First-principles data

bare (0001)-oriented β-Si3N4 surface, surface Si atom (bonded to 3 N, and to N of the adsorbate; 0.2 Å below the adsorbate-free surface's top heavy atom; one of 2 alike) beside intact adsorbed Ta(NtBu)(NEt2)3, coverage 0.67 per nm²
functional: r2SCAN ΔSCF on r2SCAN+rVV10 geometries
remark: its lab check passed, but had no case like this; the surface is metastable, as it has a lower form
Si 2p3/2 BE (vs. E_vac of the adsorbate-free surface, one-point calibration to experiment): 106.73 eV
Si 2p3/2 CLS relative to the substrate component: -0.08 eV
ΔBE_initial(Si 2p3/2) vs. substrate peak: 0.08 eV
Si 2p3/2 XPS shift due to final-state effects, measured from the substrate's own peak: -0.16 eV

Si0.5Ge0.5(100)-(2×1), with one H on each dimer atom, surface Si atom (bonded to 3 Ge, and to Ti of the adsorbate; 0.1 Å above the adsorbate-free surface's top heavy atom) beside the adsorbed product of the step Si-H* + Ti(OiPr)4 → Si-Ti(OiPr)3* + iPrOH, coverage 0.82 per nm²
functional: r2SCAN ΔSCF on r2SCAN+rVV10 geometries
remark: its lab check passed, but had no case like this; one random arrangement of the alloy; the product may have lower forms
Si 2p3/2 BE (vs. E_vac of the adsorbate-free surface, one-point calibration to experiment): 103.59 eV
Si 2p3/2 CLS relative to the substrate component: -0.36 eV
ΔBE_initial(Si 2p3/2) vs. substrate peak: -0.36 eV
Si 2p3/2 XPS shift due to final-state effects, measured from the substrate's own peak: 0.00 eV